Simulation summary

At the r²SCAN level, a (01-12)-oriented surface of Ba₂LaFe₃O₉ in P-3m1 (outermost layer half a layer of O, subsurface LaFeO, from the bulk band edges) shows an ionization potential (IP) of 4.97 eV.